With LAK on r2SCAN geometries, we obtain for InN (P63mc) with Te on 6.25% of the N sites (2.0×10²¹ cm⁻³) (periodic array of neutral dopants, at the undoped r2SCAN lattice, no spin-orbit coupling) (remark: not checked against measurements) a VBM shift upon doping, with host-core alignment of 0.179 eV, a valence-band-edge spectral weight after doping of 60 %, a proportion of the VBM wavefunction residing on Te of 24 %, a shift of the conduction band minimum on doping, referenced to the host atomic cores of -0.067 eV, a spectral weight retained by the conduction band edge of 88 % and a Te contribution to the conduction band minimum of 1.4 %.

With RPBE on rescaled rev-vdW-DF2 geometries, we obtain for niobium replacing one cobalt atom in the outermost layer of the (110) surface of CoSi2 terminated by cobalt and silicon (remark: the same calculation in rev-vdW-DF2 missed its lab check on pure metals) an incorporation energy of Nb in place of Co with respect to crystalline Nb and ferromagnetic crystalline Co of 1.03 eV.

With ωB97M-V//ωB97X-D3(BJ), we obtain for the pre-reaction complex of the gas-phase oxidative addition Pt(CH3)2 + HBr → PtH(CH3)2Br (S = 0) (remark: not checked against measurements) an enthalpy relative to the separated reactants at 298 K of -40.4 kJ/mol.

With DFT (r2SCAN), we obtain for a Zn atom (bonded to 4 O; 3.03 Å from the defect) at interstitial H (charge +1; as a hydroxyl; nearest metals Ga at 2.5 Å, In at 2.7 Å, In at 3.0 Å, Zn at 3.0 Å and Ga at 3.1 Å) in amorphous mixed oxide of indium, gallium and zinc in the atomic proportions 1:2:1 (remark: such values missed their lab check; a learned potential made the glass; the sign means little, as η is near 1) a ⁶⁷Zn quadrupolar coupling constant C_Q of -18.9 MHz and an EFG asymmetry parameter η of 0.96.

Calculations on Ti(CH3)Cl* dissociation to Ti(CH3)* + Cl* on the Ti5Si3(0001) surface exposing both Si and Ti with rev-vdW-DF2 yield a length of the breaking Ti-Cl bond in the transition state of 2.86 Å, a transition-state imaginary-mode wavenumber with immobile slab atoms, sign dropped of 85 cm⁻¹, a net adsorbate charge at the transition state from Bader analysis of -0.14 e and a zero-point energy correction to the forward activation energy of -0.01 eV.

With r2SCAN+rVV10, we obtain for the band of the antisymmetric C-H stretch of CH3 bonded to N (the higher in wavenumber of 2 such; 3 modes per cell) at the reacting site after the step O-H* + Hf(NMe2)4 → O-Hf(NMe2)3* + HNMe2 on β-Si3N4(0001) covered with OH (6.0 nm⁻²) and NH (6.0 nm⁻²) (cell area 1.5 nm²) (remark: the product may have lower forms) an average length of the stretching bonds of 1.092 Å and a longitudinal Cartesian force constant between the bonded atoms of 29.8 eV/Å².

Calculations on an O atom (bonded to 1 In and 4 Zn; to 1 In and 3 Zn without the defect; 3.00 Å from the defect) at interstitial H (charge -1; as H on metal; nearest metals Zn at 1.8 Å, Ga at 1.8 Å, Zn at 2.2 Å, Zn at 2.5 Å and Zn at 2.7 Å) in amorphous mixed oxide of indium, gallium and zinc in the atomic proportions 1:1:4 with HSE06 on r2SCAN geometries (remark: such values missed their lab check; a learned potential made the glass; usually not the lowest form at this charge) yield a C_Q(¹⁷O) of -3.01 MHz.

With binary-encounter-Bethe (BEB) theory on G0W0 levels//ωB97X-D3(BJ), we obtain for gaseous CF3C≡CH (name: 3,3,3-trifluoropropyne) (remark: this method missed its lab check) a peak electron-impact total ionization cross section (TICS) of 8.65 Å².

Calculations on the transition state of the gas-phase insertion Si(CH3)3(N(CH3)2) + GeH2 → CH3GeH2Si(CH3)2N(CH3)CH3 (singlet path) with ωB97X-D3(BJ) yield an abs(ν_imag) of 297 cm⁻¹ and an overall charge on the first reactant's atoms by Hirshfeld (stockholder) partitioning of 0.10 e.

With PBEsol on rescaled r2SCAN geometries, we obtain for an extra N atom in amorphous W2C (mean over cells, without zero-point energy) (remark: not checked against measurements; a most stable site has a host atom moved to another place, and a lower one may have been missed; the chain of hops may not join up in DFT; for H in metallic glasses such barriers are mostly above the measured ones; a learned potential made the glass) an activation energy for diffusion of 2.52 eV.

Calculations on a substitutional Zn impurity at the Si site (Zn_Si) in zinc-blende SiGe (an ordered alloy, charge 0, spin 1, about C3v symmetry, nucleus: Ge with 4 Si at 2.40 to 2.41 Å, 3.91 Å from the atom with the most spin, mean of 6 alike) with hybrid DFT (HSE06) (remark: probably depends on the cell's size; the isotropic part lacks core polarization) yield an isotropic ⁷³Ge hyperfine constant of -1.04 MHz and a ⁷³Ge dipolar hyperfine constant T (A∥ = a_iso + 2T) of -0.96 MHz.

Calculations on Os2Al3 (I4/mmm) with RPBE on rescaled r2SCAN geometries (remark: not checked against measurements) yield an area-normalized bulk ballistic conductance G_bal/A along [010] at 300 K of 0.537 ×10¹⁵ S/m².